Task: estimate the DFT-HSE06 result for Ti on Si's site next to interstitial N in 4H-SiC (space group P63mc) (in its lowest form at each charge) (remark: a charge isn't stable at this strain; not checked against measurements).
Answer: change in defect formation energy at -2% biaxial strain in the (001) plane for charge state 0 1074 meV